First-principles data

compound & symmetry & method & energy separation ΔE to the next valence band [eV] \\
\hline
SrTeSe$_2$ & P1, #1 & r²SCAN+rVV10 & 0.38 \\
KBaPSe$_4$ & Pnma, #62 & r²SCAN+rVV10 & 0.00 \\
C$_{13}$H$_{28}$N$_2$O$_{13}$ & P1, #1 & r²SCAN+rVV10 & 0.14 \\
MgAl$_6$O$_{10}$ & Cm, #8 & DFT-r2SCAN & 0.49 \\
KCdBr$_2$Cl & P2$_1$/m, #11 & r²SCAN+rVV10 & 0.07 \\
Na$_4$ThW$_4$O$_{16}$ & I4$_1$/a, #88 & DFT-r2SCAN & 0.00 \\
K$_2$CdBe$_2$S$_4$ & C2/m, #12 & DFT-r2SCAN & 0.79 \\
TmAl$_3$C$_3$ & P6$_3$/mmc, #194 & DFT-r2SCAN & 0.20 \\
indium(I) iodide & Cmcm, #63 & r²SCAN+rVV10 & 0.79 \\
SrGa$_2$I$_4$ & C2/m, #12 & r²SCAN+rVV10 & 0.44 \\
C4H2O3 & P212121 & r²SCAN+rVV10 & 0.00 \\
K2PtSeS & Imm2 & r²SCAN+rVV10 & 0.65 \\
germanium monosulfide & R3m, #160 & r²SCAN+rVV10 & 2.61 \\
K2CaSnTe4 & I-42m & r²SCAN+rVV10 & 0.03 \\
brownmillerite barium indate & - & DFT-r2SCAN & 0.50 \\
Ca$_3$As$_2$F & C2/c, #15 & DFT-r2SCAN & 0.00 \\
NaMoSbO$_5$ & P2$_1$/c, #14 & DFT-r2SCAN & 0.00 \\
K$_2$AgAuF$_6$ & I4/mmm, #139 & DFT-r2SCAN & 1.31 \\
C$_8$H$_{10}$N$_4$OS$_2$ & P2$_1$, #4 & r²SCAN+rVV10 & 0.00 \\
vanadium(V) oxide & P$\bar{1}$, #2 & DFT-r2SCAN & 0.07 \\
Sr$_2$AgTcO$_6$ & P2$_1$/c, #14 & DFT-r2SCAN & 0.00 \\
CsDyCdSe$_3$ & Cmcm, #63 & r²SCAN+rVV10 & 0.01 \\
Na2ZnAlF7 & Imma & DFT-r2SCAN & 0.47 \\
Sr$_2$NiZrO$_6$ & Fm$\bar{3}$m, #225 & r²SCAN+U & 0.00 \\
Na$_2$Mg$_5$(PO$_4$)$_4$ & P$\bar{1}$, #2 & DFT-r2SCAN & 0.10 \\
ordered Cd$_{0.8}$Zn$_{0.2}$Se & R3m, #160 & r²SCAN+rVV10 & 0.00 \\
C$_9$H$_{10}$ClNO$_3$ & Cc, #9 & r²SCAN+rVV10 & 0.00 \\
SrMgCu$_2$H$_6$ & C2/c, #15 & DFT-r2SCAN & 0.52 \\
Li8CuN3 & C2/m & DFT-r2SCAN & 0.01 \\
Cd$_2$Sn$_3$O$_8$ & C2/m, #12 & DFT-r2SCAN & 0.21 \\
C$_5$H$_3$Cl$_2$HgI$_2$N & C2/c, #15 & r²SCAN+rVV10 & 0.00 \\
cubic perovskite potassium calcium chloride & - & r²SCAN+rVV10 & 0.00 \\